TiAl (P4/mmm), F trapped at a vacancy of Al by RPBE on rescaled r2SCAN geometries (remark: not checked against measurements; run without spin, though r2SCAN would give the crystal moments) => log10 of the vacancy concentration per host atom required to trap 50% of the F at 100 °C -26.8, log10 of the vacancy concentration per host atom required to trap 50% of the F at 400 °C -15.1, log10 of the vacancy concentration per host atom required to trap 50% of the F at 800 °C -9.6